Calculated properties

monoclinic ZrO2, Pd substituting for Zr (PdZr), charge +1, spin 1/2, about C1 symmetry, nucleus: Zr with 7 O at 2.05 to 2.36 Å, 2.36 Å from the atom with the most spin
functional: PBEsol on HSE06 geometries
remark: hardly checked against measurements for such a metal; a lower, rearranged state exists; the isotropic part lacks core polarization
axial ⁹¹Zr hyperfine coupling b (A∥ = a + 2b): 0.22 MHz